{"formula": "NaSO4", "sg": "P-1, No. 2", "case": "(001) surface plane, 17.3 Å slab", "xc": "HISS", "theoretical Eg^dir [eV]": 7.979}
{"formula": "ZrTeHI", "sg": "R3m, No. 160", "xc": "r2SCAN+D3(BJ)", "theoretical Eg^dir [eV]": 1.980}
{"formula": "CuCoS2", "sg": "R-3m", "case": "(11-20) surface, 11.6 Å film", "xc": "DFT-HSE06", "theoretical Eg^dir [eV]": 1.512}
{"formula": "Cs2SeF4Cl2", "sg": "I4/m, No. 87", "xc": "DFT-HSE06", "theoretical Eg^dir [eV]": 3.966, "hole effective mass (harmonic mean over directions) [m_0]": 3.314}
{"formula": "LiBa2CuP2", "sg": "P-6m2", "case": "(11-20) surface, 6.4 Å film", "xc": "HISS", "theoretical Eg^dir [eV]": 1.335}
{"formula": "SiSn", "sg": "Pmna, No. 53", "case": "(100) surface plane, slab thickness 8.3 Å, H-passivated", "xc": "DFT-PBEsol", "theoretical Eg^dir [eV]": 0.732}
{"formula": "aluminum molybdenum oxide (Al2MoO6)", "sg": "P42/mnm, No. 136", "case": "(001) surface plane, 17.1 Å slab", "xc": "DFT-r2SCAN", "theoretical Eg^dir [eV]": 1.406}
{"formula": "In2Ga3PSb4", "sg": "R3m, No. 160", "case": "(11-20) surface plane, 4.3 Å slab", "xc": "DFT-HSE06", "theoretical Eg^dir [eV]": 1.966}